Calculated properties

| crystal | space group | case | theory | remark | ²⁹Si Fermi contact term [MHz] | axial component b of the ²⁹Si hyperfine tensor (A∥ = a + 2b) [MHz] |
|---|---|---|---|---|---|---|
| 4H-silicon carbide | - | (Si(C) + O(i)) complex, 4H polytype, charge -1, spin 1/2, on the hexagonal site of C, about Cs symmetry, nucleus: Si with 3 C at 1.86 to 1.89 Å and 1 Si at 2.22 Å, 2.22 Å from the atom with the most spin | r2SCAN on HSE06 geometries | this charge is never the stable one; the isotropic part lacks core polarization | -187 | -28.2 |
| diamond cubic Si | Fd-3m | Au on Si's site next to interstitial Fe, charge -1, spin 2, about Cs symmetry, nucleus: Si with 3 Si at 2.34 to 2.39 Å, 1 Au at 2.44 Å and 1 Fe at 2.63 Å, 2.63 Å from the atom with the most spin, mean of 2 alike | PBEsol on HSE06 geometries | the ground state is unsure; another electronic state than HSE06's; not a gapped ground state in this method; the isotropic part lacks core polarization | -9.56 | -3.77 |
| zinc-blende SiGe | F-43m | interstitial vanadium (V, which isn't a vacancy), an ordered alloy, charge 0, spin 1/2, about C3v symmetry, nucleus: Si with 4 Ge at 2.40 Å, 9.93 Å from the atom with the most spin, mean of 3 alike | r2SCAN on HSE06 geometries | the ground state is unsure; the isotropic part lacks core polarization | 5.81 | -0.23 |
| α-quartz SiO2 | P3221 | N on O's site next to interstitial Li, charge -1, spin 1/2, about C1 symmetry, nucleus: Si with 4 O at 1.60 to 1.62 Å, 3.14 Å from the atom with the most spin | PBEsol on HSE06 geometries | this charge is never the stable one; the isotropic part lacks core polarization | -36.7 | -1.26 |
| beta-Si3N4 | P63/m | Pd on Si's site, charge -2, spin 1, about Cs symmetry, nucleus: Si with 4 N at 1.64 to 1.77 Å, 2.95 Å from the atom with the most spin, mean of 2 alike | HSE06 | the isotropic part lacks core polarization | -2.57 | -0.54 |